Compound & Symmetry & Functional & Energy of formation [eV/atom] \\
\hline
K2YbI4 & I4/mmm & r2SCAN+rVV10 & -1.63 \\
K2SrCdBi2 & Pmc21 & r2SCAN+rVV10 & -0.69 \\